Computed values

crystal & symmetry & system & theory & computed smallest valence-to-conduction band gap at the same k-point [eV] & energy difference ΔE with respect to the unstrained lattice [meV per atom] & average in-plane normal stress (+ tensile, − compressive) [GPa] \\
\hline
GaIn$_{3}$S$_{3}$Se$_{3}$ & R3, No. 146 & -3% (0001) biaxial strain, out-of-plane dimension fixed & HSE & 0.718 & 27.01 & -6.756 \\